{"formula": "intermetallic TiAu3Zn2", "sg": "P4/mmm", "case": "(110) slab, 10.8 Å film", "xc": "r2SCAN", "surface energy [J/m^2]": 1.16}
{"formula": "Ag4CuIn", "sg": "Amm2", "case": "(010) surface, 4.4 Å film", "xc": "PBEsol", "vacuum work function [eV]": 4.34}